Computed values

Q: What does ωB97X-D3(BJ) give for gaseous SnH3(hmds) (name: (bis(trimethylsilyl)amido)trihydridotin)?
A: The Hirshfeld charge on the Sn atom is 0.46 e, the Hirshfeld charge on each lone H on the central Sn is -0.08 e and the Hirshfeld charge on the bis(trimethylsilyl)amido ligand is -0.19 e.